We ran GGA-PBEsol on SnSi5C6 [C2, No. 5] (+2.4% biaxial (100) strain at constant perpendicular cell length) and found that its electron band mass is 0.29 mₑ. We ran revPBE+D3(BJ) on InGaSTe [Pmn2_1, No. 31] (under uniaxial strain of -3% in the [100] direction) (remark: doubtful) and found that its electron band mass is 0.30 mₑ. Measurements on SiC (α, wurtzite, P63mc) find an electron mass of 0.6 m_e. We ran GGA-PBEsol on 27R-SiC and found that its electron band mass is 0.39 mₑ. We ran r²SCAN on Ga4Cl7 [R-3m, No. 166] (at p = 4 GPa) and found that its electron band mass is 0.58 mₑ. When LiSrP [P-62m, No. 189] is calculated with GGA-PBE, the electron band mass is 0.32 mₑ. We ran r²SCAN on GaAlS3 [Cc, No. 9] (biaxial ε∥ = +0.75%, (001) plane) and found that its electron band mass is 0.38 mₑ. We ran r²SCAN on YScInN3 [Cm, No. 8] and found that its electron band mass is 0.39 mₑ. Experiment gives TiO2 (anatase, I41/amd) an electron mass of 1 m_e (approximate). When TiO2 [P3_221, No. 154] is calculated with GLLB-SC, the electron band mass is 1.42 mₑ. We ran r²SCAN on ScInGa2O6 [R3] and found that its electron band mass is 0.32 mₑ. We ran PBE+D3(BJ) on InGa3Se2S2 [P3m1] and found that its electron band mass is 0.14 mₑ. When Hf3ZrS6Se2 [Cm, No. 8] is calculated with PBE+D3(BJ) (remark: doubtful), the electron band mass is 0.54 mₑ. We ran GGA-PBEsol on CdZnTe2 [Cm] (-1.5% biaxial strain in the (001) plane) and found that its electron band mass is 0.07 mₑ. We ran PBE+D3(BJ) on a sheet of GeSnI4 (+0.75% biaxial strain in its plane) and found that its electron band mass is 0.26 mₑ. We ran GFN1-xTB (tight binding) on Ge3Si11 [Imm2, No. 44] (remark: doubtful) and found that its electron band mass is 0.49 mₑ. When GaN (P63mc) is measured, the electron mass is 0.2 m_e. When GaN [P6_3/mmc, No. 194] is calculated with r2SCAN+rVV10, the electron band mass is 0.20 mₑ. We ran GGA-PBE on MgCd3S4 [R3m, No. 160] (under uniaxial strain of +0.8% in the [0001] direction) (remark: doubtful: the differences between the cells may be largely numerical noise or rounding) and found that its electron band mass is 0.17 mₑ. We ran GGA-PBEsol on Ca4Al2TaNbO12 [I4/mmm, No. 139] (remark: doubtful) and found that its electron band mass is 0.40 mₑ. When Al6PAs5 [P3m1, No. 156] is calculated with GGA-PBE, the electron band mass is 0.38 mₑ. We ran r²SCAN on LiAsCr4O8 [Imm2, No. 44] and found that its electron band mass is 0.84 mₑ. When NaMnBi [P4/nmm, No. 129] (+1.5% biaxial (110) strain at constant perpendicular cell length) is calculated with TASK, the electron band mass is 1.30 mₑ. When SnPt2S6 [P-31m, No. 162] (biaxial ε∥ = +1%, (0001) plane) is calculated with PBE+D3(BJ), the electron band mass is 0.70 mₑ. We ran r2SCAN+D3(BJ) on In4Ga4SSe7 [Pm, No. 6] (under uniaxial strain of +1.2% in the [010] direction) and found that its electron band mass is 0.15 mₑ. When KScTi2O6 [Pmm2, No. 25] is calculated with GGA-PBE (remark: doubtful), the electron band mass is 1.50 mₑ. We ran GGA-PBE on Ba2ZrPbO6 [P4/mmm, No. 123] (remark: doubtful: the gap is so narrow that the bands may be inverted) and found that its electron band mass is 0.18 mₑ. When PbZnSSe [R3m] is calculated with BLYP (remark: doubtful), the electron band mass is 0.31 mₑ. We ran r²SCAN on LuBiSc2O6 [R32, No. 155] and found that its electron band mass is 0.57 mₑ. When B2 CsBr (at p = 2 GPa) is calculated with DFT-LDA, the electron band mass is 0.28 mₑ. When LiZnNbO4 [P4122] is calculated with vdW-DF-cx, the electron band mass is 0.92 mₑ. When GaAl2PAs2 [Cm] (-2.25% biaxial strain in the (001) plane, other dimensions held) is calculated with GGA-PBEsol, the electron band mass is 0.32 mₑ. We ran r²SCAN on AgTa3O8 [Pmmn] and found that its electron band mass is 1.11 mₑ. When B5P3As2 [R3m] (+3% biaxial strain in the (0001) plane) is calculated with DFT-LDA, the electron band mass is 0.35 mₑ. When LuNbO4 [Pmc2_1, No. 26] is calculated with GGA-PBE (remark: doubtful), the electron band mass is 3.01 mₑ.